{"formula": "AgCdCuSiTe4", "sg": "I-4, #82", "case": "Pb dopant on a Cu site (Pb_Cu), Pb doping level: 12.5%", "xc": "r2SCAN", "lattice constant a [Å]": 6.306, "cell length c [Å]": 12.25, "average bond length at the dopant site (4 nearest neighbors) [Å]": 3.071, "relative change in volume per atom [%]": 2.576}
{"formula": "ordered Hf0.75Zr0.25Ru", "sg": "Pmmm, #47", "case": "neutral Zr on the Ru site (Zr_Ru) (next to 4 Hf and 4 Zr), supercell of 32 atoms", "xc": "r2SCAN", "density of states N(E) averaged over approximately EF ± 0.4 eV [states/eV per atom]": 0.407}
{"formula": "CGaV2", "sg": "P63/mmc, #194", "case": "Pb dopant on a Ga site (Pb_Ga), sublattice concentration 1/8", "xc": "SevenNet-l3i5 (machine-learned potential)", "energy of substitution [eV]": 1.5}
{"formula": "KScSe2", "case": "(11-20) slab, around 14 Å in thickness, indices relative to the ordered structure's axes", "xc": "LDA", "calculated band-gap energy [eV]": 1.3}